{"formula": "SrCuNiF₆", "sg": "No. 5", "xc": "r²SCAN+U", "electron DOS effective mass [mₑ]": 23, "effective density of states in the conduction band at 300 K [cm^-3]": 2.8e+21, "energy distance to the next-lowest conduction band with the same spin orientation [eV]": 2.72, "hole effective mass mp* [mₑ]": 48, "valence-band density-of-states effective mass [mₑ]": 23, "effective density of states in the valence band at 300 K [cm^-3]": 2.9e+21}
{"formula": "La₄As₃Te", "sg": "No. 47", "xc": "r²SCAN+rVV10", "plasma energy [eV]": 3.15, "rms Fermi velocity ⟨v_F²⟩^(1/2) [×10⁵ m/s]": 6.51, "resistivity–mean free path product (ρλ) [×10⁻¹⁶ Ω m²]": 33.0, "ħω_p,min [eV]": 2.95, "largest principal value of ωp [eV]": 3.32, "ρλ product along the best axis [×10⁻¹⁶ Ω m²]": 30.5}
{"formula": "C2H6N4O4PRb", "sg": "Fdd2", "xc": "r²SCAN+rVV10", "⟨V_Bader⟩(Rb) [Å^3]": 25.8, "⟨V_Bader⟩(C) [Å^3]": 4.2, "⟨V_Bader⟩(P) [Å^3]": 3.2, "⟨V_Bader⟩(O) [Å^3]": 17.0, "⟨V_Bader⟩(N) [Å^3]": 15.7, "⟨V_Bader⟩(H) [Å^3]": 2.6}
{"formula": "Ra3MnTa2O9", "sg": "P-3m1", "xc": "r²SCAN+U", "main component Vzz of the EFG tensor at Mn [×10²¹ V/m²]": -0.71, "Mn quadrupolar asymmetry parameter ηQ": 0.01, "size of the Mn NMR quadrupolar coupling CQ [MHz]": 5.63, "highest nuclear quadrupole resonance frequency of manganese [MHz]": 1.69, "main component Vzz of the EFG tensor at Ta [×10²¹ V/m²]": 3.63, "Ta quadrupolar asymmetry parameter ηQ": 0.00}